DFT results

NH2⁺ + Zr(NH2)2 + 2e⁻ fragmentation channel of gas-phase Zr(NH2)3 under electron impact by B2GP-PLYP-D3(BJ)//ωB97X-D3(BJ) (remark: not checked against measurements; a ground state's spin is unsure) → Eth (thermochemical, 0 K) 15.64 eV
gas-phase ion-pair formation e⁻ + NiH(acac) → Ni(acac)⁺ + H⁻ + e⁻, acac: acetylacetonato by B2GP-PLYP-D3(BJ)//ωB97X-D3(BJ) (remark: not checked against measurements) → Eth (thermochemical, 0 K) 8.99 eV
gas-phase dissociative electron attachment e⁻ + Ta(vinyl)Cl4 → Ta(vinyl)Cl3 + Cl⁻ by r2SCAN-D4//ωB97X-D3(BJ) (remark: not checked against measurements) → Eth (thermochemical, 0 K) 0.25 eV
formation of the IrH⁺/F⁻ ion pair in electron collisions with free IrHF molecules by CCSD(T)//ωB97X-D3(BJ) (remark: not checked against measurements; a ground state's spin is unsure) → Eth (thermochemical, 0 K) 9.30 eV
the gas-phase dissociative ionization e⁻ + MoOF3 → MoOF2⁺ + F + 2 e⁻ by CCSD(T)//ωB97X-D3(BJ) (remark: not checked against measurements; some of this molecule's thresholds have a large triples correction) → Eth (thermochemical, 0 K) 14.15 eV
SnCl2⁻/SnCl2(thf) DEA channel (gas phase, intact THF as the neutral fragment), thf: tetrahydrofuran by PBE0-D3(BJ)//ωB97X-D3(BJ) (remark: not checked against measurements) → Eth (thermochemical, 0 K) -0.78 eV
gas-phase dissociative ionization e⁻ + (CH2SiH2)2 → C2H7Si2⁺ (SMILES [CH]1[SiH2]C[SiH2]1) (rearranged) + H + 2 e⁻, parent molecule: 1,3-disilacyclobutane by B2GP-PLYP-D3(BJ)//ωB97X-D3(BJ) (remark: not checked against measurements) → Eth (thermochemical, 0 K) 10.59 eV
formation of the SeI2⁺/I⁻ ion pair in electron collisions with free SeI3 molecules by ωB97M-V//ωB97X-D3(BJ) (remark: not checked against measurements) → Eth (thermochemical, 0 K) 5.80 eV